Calculated properties

With rev-vdW-DF2//r2SCAN+rVV10, we obtain for the AlN (0001) face bearing H2O on one in four first-layer Al atoms and OH on all the others, once Br has displaced 9.0 OH/nm² (1.00 nm² surface cell) (remark: a rebuilt layer, which a real surface needn't reach; the polar slab has an unscreened field; the starting surface has a lower form) a shift of the vacuum level from the unmodified surface (against the potential deep in the slab) of 1.76 eV.

With RPBE//r2SCAN+rVV10, we obtain for initially bare tetragonal SrTiO3(001), TiO2-ended, after replacing 2.5 O per nm² by 2 Br each (1.21 nm² cell) (remark: a rebuilt layer, which a real surface needn't reach) a shift of the vacuum level from the unmodified surface (against the potential deep in the slab) of 1.50 eV.